Simulation summary

1. ZB GaN:Be,O (2.08% of cations replaced by Be, 2.08% of anions by O), σ = 0, single SQS configuration, Ga47BeN47O: LDA (remark: not checked against measurements) energy above the wurtzite phase 10.4 meV per formula unit
2. GaN:Mg,Hf (8.33 and 8.33 cat%, respectively), layered hexagonal structure with the layers fixed flat, σ = 0, single SQS configuration, Ga40Mg4Hf4N48: r2SCAN (remark: not checked against measurements) energy above the wurtzite phase 348.3 meV per formula unit
3. AlN:Ca,Si (8.33 and 8.33 cat%, respectively), layered hexagonal structure with the layers fixed flat, σ = 0, single SQS configuration, Al40Ca4Si4N48: r2SCAN+rVV10 (remark: not checked against measurements) energy above the wurtzite phase 244.5 meV per formula unit
4. layered hexagonal (held flat) GaN with Y on 8.33% of the cation sites, stress-free, one quasi-random Ga44Y4N48 cell: HSE06 on r2SCAN+rVV10 geometries (remark: not checked against measurements) energy above the wurtzite phase 417.6 meV per formula unit
5. Sr/Sn co-doped zinc-blende AlN (4.17% Sr and 4.17% Sn, as fractions of cation sites), σ = 0, single SQS configuration, Al44Sr2Sn2N48: PBEsol (remark: not checked against measurements) energy above the wurtzite phase 57.7 meV per formula unit
6. zinc blende AlN with Zn on 25% of the cation sites and Si on 25% of the cation sites, stress-free, one quasi-random Al24Zn12Si12N48 cell: r2SCAN (remark: not checked against measurements) energy above the wurtzite phase 14.1 meV per formula unit
7. AlN:B,Lu (8.33 and 8.33 cat%, respectively), layered hexagonal structure with the layers fixed flat, σ = 0, single SQS configuration, Al40B4Lu4N48: r2SCAN (remark: not checked against measurements) energy above the wurtzite phase 269.0 meV per formula unit
8. gadolinium-doped Ga0.75Sc0.25N, rocksalt phase, doping level 2.08% of cation sites, σ = 0, single SQS configuration, Ga35Sc12GdN48: PBEsol (remark: the same calculation in r2SCAN+rVV10 missed its lab check) energy above the wurtzite phase 436.5 meV per formula unit